When a Zn atom (with a share of the trapped electrons; neighbours O at 1.98, 2.01 and 2.08 Å; nearest metal In at 2.71 Å; 1.56 Å from the defect) at an O vacancy (charge 0; the missing O was bonded to 3 In and 1 Zn; nearest metals Zn at 1.6 Å, In at 2.0 Å, In at 2.3 Å, In at 2.5 Å and Zn at 3.0 Å) in amorphous InGaZnO4 is calculated with LAK on r2SCAN geometries (remark: such values missed their lab check; a learned potential made the glass), the QCC C_Q for Zn-67 is -14.5 MHz and the quadrupole asymmetry parameter η is 0.60.